Computed values

An O atom (neighbours Ga at 1.91 Å (which has 4 O), In at 2.12 Å (5 O), In at 2.21 Å (5 O), In at 2.31 Å (6 O); 2.32 Å from the defect) at an O vacancy (charge 0; the missing O was bonded to 4 In; nearest metals In at 1.7 Å, In at 1.9 Å, In at 2.3 Å, In at 2.4 Å and Ga at 3.5 Å) in amorphous InGaO_x (In/Ga = 2/1) was studied in HSE06 on r²SCAN geometries (remark: such values missed their lab check; a learned potential made the glass; it may ionize in a larger cell), where its ¹⁷O NMR quadrupolar coupling parameter C_Q equals 2.59 MHz and its electric field gradient asymmetry parameter equals 0.33. Within r²SCAN+rVV10, the MgO(100)-supported Mn_5 cluster (bare support) (lowest-energy 3D or upright configuration) is found to have a d_min(Mn-Mn) in the cluster of 2.61 angstrom, a shortest bond length to surface O of 2.05 angstrom, a sum of the Bader charges of the cluster atoms of -0.06 e, a total Hirshfeld spin moment of the cluster of 14.2 μ_B and a cluster adhesion energy referenced to the unrelaxed gas-phase cluster in its supported shape (positive means bound) of 3.79 eV. Within r²SCAN+rVV10, an m-Hf₀.₅Zr₀.₅O₂ (001) slab in vacuum (P21/c, 6 cation layers) (Hf and Zr in alternate planes, 2×1 cell, bare, doped with 2 Dy for Hf and 1 O vacancy per 53 Å² cell, dopants in the outermost cation layer at the face with the lower vacuum level before doping) (remark: not checked against measurements) is found to have an effective coordination number averaged over Dy sites of 4.65, a mean distance from Dy to its bonded neighbours of 2.208 angstrom, an average Bader charge of Dy of 2.08 e, a Dy–Dy NN distance of 4.11 angstrom, a minimum distance between Dy and the oxygen vacancy of 2.26 angstrom and a mean Δ(bond vector) far from dopants of 0.03 angstrom. The reaction O-H* + ZrCp(NMe2)3 → O-Zr(NMe2)3* + CpH (first ligand exchange) on hydroxylated α-cristobalite SiO₂(101) (single silanols, 4.9 OH/nm²) (in-plane supercell area of 1.63 nm²) was studied in HSE06-D3(BJ)//r²SCAN+rVV10 with a ωB97M-V cluster correction (remark: not checked against measurements), where its pre-reaction adsorption energy (negative = energetically favorable) equals -1.10 eV. Within DFT (PBEsol), the band of the antisymmetric Ge-H stretch of GeH3 bonded to Ge (2 modes per cell) at the reacting site after the step GeH4(g) → GeH3* + H* (at two bonded surface atoms (bare Ge and bare Ge)) on otherwise H-terminated Si(110) (in-plane cell area of 1.3 nm²) (remark: the product may have lower forms) is found to have an average length of the stretching bonds of 1.536 angstrom. Within HSE06 hybrid DFT, ruthenium on the aluminum site (Ru(Al)) in AlN (charge -2, spin 3/2, about C3v symmetry, nucleus: N with 3 Al at 1.81 to 1.82 Å and 1 Ru at 2.21 Å, 2.21 Å from the atom with the most spin, mean of 3 alike) is found to have a Np↑ − Np↓ in the atom's PAW sphere of 0.038 electrons. Within collision-limit rate theory on PW6B95-D3(BJ)//ωB97X-D3(BJ), the gas-phase protolysis MoO(NH2)3Cl + NH3 → MoO(NH2)4 + HCl (remark: the same calculation in ωB97M-V missed its lab check on rates; no saddle was found, and the real rate may be far lower) is found to have an upper-bound log₁₀[k∞(100 °C)/(cm³ molec⁻¹ s⁻¹)] of -23.6, an upper-bound log₁₀[k∞(200 °C)/(cm³ molec⁻¹ s⁻¹)] of -20.6, an upper-bound log₁₀[k∞(300 °C)/(cm³ molec⁻¹ s⁻¹)] of -18.5 and an upper-bound log₁₀[k∞(400 °C)/(cm³ molec⁻¹ s⁻¹)] of -17.1. Within binary-encounter-Bethe (BEB) theory on G0W0 levels//ωB97X-D3(BJ), gaseous Mn(OH) (name: hydroxomanganese) (remark: not checked against measurements) is found to have an electron-impact ionization rate constant (Maxwellian EEDF, Te = 2 eV) of 4.9e-16 m³/s, an electron-impact ionization rate constant (Maxwellian EEDF, Te = 3 eV) of 2.7e-15 m³/s, an electron-impact ionization rate constant (Maxwellian EEDF, Te = 5 eV) of 1.3e-14 m³/s and an electron-impact ionization rate constant (Maxwellian EEDF, Te = 10 eV) of 5.1e-14 m³/s. Within DD-r²SCAN, Ni on Y's site in cubic Y2O3 (Ia-3) (on the Y site with 6 O neighbours at a mean 2.28 Å, net spin 2 μB at charge -1 and 1 μB at charge -2, in a metastable form at charge -2) (remark: from an extrapolated curve; such values missed their lab check) is found to have an E(q = -2, Req of q = -1) − E(q = -2, Req of q = -2) of 1.84 eV. an N vacancy near the interface of HfO2 on GaN(0001) (0.9 Å into the GaN from interface 2, the N face, (000-1), of GaN against HfO2, at a site bonded to 3 Ga + 1 Hf) was studied in HISS (remark: one site in one model; the defect moves or rebonds away from this site; includes a wider rearrangement of the stack; the same calculation in HSE06 missed its lab check), where its +3/-1 CTL relative to the GaN VBM equals 3.34 eV. the reactant complex of the gas-phase ligand exchange GaH2F + AlH3 → GaH3 + AlH2F (singlet) was studied in PW6B95-D3(BJ)//ωB97X-D3(BJ) (remark: not checked against measurements), where its relative enthalpy at 298 K (vs. separated reactants) equals -106.6 kJ mol⁻¹. the reaction CHC(C)NCCHN* → CHC(C)N* + CCHN* on Co/Si-terminated CoSi2(110) was studied in harmonic transition-state theory on rev-vdW-DF2 (remark: this method missed its lab check on barriers), where its log10(kf/s⁻¹) at 200 °C equals 5.1, its log10(kf/s⁻¹) at 300 °C equals 6.5, its log10(kf/s⁻¹) at 400 °C equals 7.5 and its log10 of the reverse rate coefficient in s⁻¹ per surface site at 300 °C, for unit coverages of the reacting species equals -2.8. A Zn atom (neighbours O at 1.87 and 1.98 Å; H at 1.59 Å; nearest metal Zn at 2.64 Å; 1.59 Å from the defect) at an O vacancy holding one H (charge -1; as H on metal; the missing O was bonded to 1 Ga and 2 Zn; nearest metals Zn at 1.2 Å, Zn at 1.8 Å, Ga at 1.9 Å, Zn at 3.3 Å and Ga at 3.8 Å) in a-InGaZnO₄ at a low density of 5.53 g/cm³ was studied in r2SCAN meta-GGA (remark: not checked against measurements; a learned potential made the glass; it may ionize in a larger cell; metals trap two of the electrons, and in HSE06 such forms are almost never as stable as charge +1; without the cell's charged background, about 0.2 eV higher per unit of positive charge; with the core hole its sign may differ), where its Zn 1s binding energy shift without final-state effects, relative to the Zn average in the defect-free film equals 0.77 eV and its Zn 1s binding energy shift in the initial-state approximation, relative to the same atom without the defect equals 0.69 eV. The etch reaction CuCl2(s) + 2 CF3COOH(g) → Cu(CF3COO)2(g) + 2 HCl(g) of bulk solid phase of CuCl₂ (C2/m) was studied in RPBE//r²SCAN+rVV10 (remark: only r2SCAN+rVV10 has a lab check's verdict), where its total reaction energy per atom removed equals 1.12 eV. Within rev-vdW-DF2, an ordered monolayer of the amine C8H19N (R-NH2 → RNH2*, R = octyl) on bare Au(111) (4.58 molecules per nm², 1 per cell) (remark: this kind of calculation missed its lab check; without the herringbone reconstruction) is found to have a SAM thickness (uncoated surface's top atom to molecules' top atom, H atoms excluded) of 10.8 angstrom. the aqueous cleavage of the Zr-O bond of Zr(OSiH3)2(OH)-OSiH3 (a cluster model of a silicate of Zr) by HF2⁻ (3 further explicit waters, etchant at 1 mol/L, an alternative to the lowest path found, a path on which the metal first binds the new group) was studied in r²SCAN-D4/SMD//B3LYP-D4 (remark: this method missed its lab check; the metal has fewer neighbors than in many solids, so may react far more easily than its film; the metal may hold too few waters; ωB97M-V's barriers on metals are below measured ones; forms with a further bridge, which can be much lower, were left out), where its largest free energy barrier at 25 °C measured from the reactants or any preceding minimum equals 73.9 kJ mol⁻¹. Within r²SCAN+rVV10, Ir_6 cluster on the clean m-WO₃(001) surface (prior to any reaction with the substrate) (remark: this method missed its lab check) is found to have a flat-lying to heaped or upright conversion energy of -2.11 eV. Copper on the zinc site (Cu(Zn)) in ZnO (q = +1, S = 2/2, without phonon–carrier scattering, n_def = 1×10²⁰ cm⁻³) was studied in HSE06 (partly with r²SCAN force constants) + T-matrix and Boltzmann transport (remark: the same calculation in r2SCAN missed its lab check on dopants that give free carriers; the defect's scattering is probably a little low; leaves out scattering by the defect's spin or reorientation; the change in the bonds probably reaches beyond the atoms calculated; from a small supercell, whose images affect the defect strongly), where its average inverse phonon lifetime due to defects at 1.5 THz equals 10 ns⁻¹, its average inverse phonon lifetime due to defects at 2 THz equals 36 ns⁻¹, its average inverse phonon lifetime due to defects at 3 THz equals 30 ns⁻¹ and its average inverse phonon lifetime due to defects at 4 THz equals 29 ns⁻¹. The etch step (*Ge)2GeCl2 + H2O(g) → (*Ge)GeCl2(OH) + *GeH (H2O breaking the Ge-Ge back bond; once the site has reacted with 1 Cl2) on germanium (100) surface in the 2×1 reconstruction with one chlorine atom at each end of every dimer (simulation cell of 1.28 nm²) was studied in RPBE//r²SCAN+rVV10 (remark: r2SCAN+rVV10 missed its lab check on barriers; a higher saddle may lie on the way; includes the strain of a crowded layer; the saddle covers only a later part of the step; the saddle covers only part of the step), where its reverse activation energy equals 0.63 eV. Within HSE06 ΔSCF on r²SCAN geometries, Ca on Hf's site next to Sn on Hf's site in monoclinic HfO2 (P21/c) (charge -2, atom: O with 1 Sn at 1.97 Å, 1 Hf at 2.04 Å and 1 Ca at 2.23 Å, 2.0 Å from the defect) (remark: such values missed their lab check) is found to have a ΔEB(O 1s) relative to the same site in the perfect lattice of -0.88 eV and an O 1s core-level binding energy shift relative to the average over O sites in the perfect crystal of -1.14 eV. An O atom (bonded to 2 In and 2 Zn; 2.83 Å from the defect) at an O vacancy (charge +2; the missing O was bonded to 2 In and 1 Zn; nearest metals Zn at 2.3 Å, In at 2.3 Å, In at 2.8 Å, In at 3.1 Å and In at 3.2 Å) in amorphous In-Ga-Zn oxide (In:Ga:Zn = 2:1:3) was studied in r2SCAN meta-GGA (remark: not checked against measurements; a learned potential made the glass; without the cell's charged background, about 0.2 eV higher per unit of positive charge; with the core hole its sign may differ), where its O 1s binding energy shift without final-state effects, relative to the O average in the defect-free film equals -0.14 eV and its O 1s binding energy shift in the initial-state approximation, relative to the same atom without the defect equals -0.02 eV. The 13 O atoms (those within 4 Å of the defect) at an O vacancy (charge +2; the missing O was bonded to 2 Ga and 1 Zn; nearest metals Ga at 1.9 Å, Ga at 2.0 Å, Zn at 2.0 Å, Zn at 3.2 Å and Ga at 3.3 Å) in amorphous Ga-Zn oxide (Ga:Zn = 2:1) was studied in r2SCAN meta-GGA (remark: not checked against measurements; a learned potential made the glass; includes a lasting rearrangement of the glass; without the cell's charged background, about 0.2 eV higher per unit of positive charge), where its mean O 1s binding energy shift in the initial-state approximation, relative to the same atoms without the defect equals -0.03 eV. Within r2SCAN meta-GGA, a Si vacancy with 2 added H atoms near the Si₃N₄/Si(001) interface (depth in Si = 1.2 Å, relative to interface 1) (remark: one site in one model; includes a wider rearrangement of the stack; the carrier is trapped on other atoms nearby; not checked against measurements) is found to have an EB (positive = exothermic binding) from 2 atomic H, same charge -1 on both sides of the reaction of 4.98 eV, an EB (positive = exothermic binding) from 2 atomic H, same charge -2 on both sides of the reaction of 4.55 eV, an energy to remove 2 H atoms to the free-atom limit, Fermi level at the Si midgap of 6.35 eV and an Eb(2 H), free-atom reference, positive if bound, EF at EC(Si) of 5.97 eV. the aqueous conversion of [Ag(C2H8N2)(OH)] (distorted T-shaped, singlet, ligand bound by 2 amine N) to [Ag(C2H8N2)(OH)] (linear, singlet, ligand bound by 1 amine N) (ligand, in any protonation state: ethylenediamine) was studied in LC-ωPBE-D3(BJ)/SMD//B3LYP-D4 with no outer waters (remark: not checked against measurements), where its ΔG°(25 °C) equals -3.3 kJ mol⁻¹.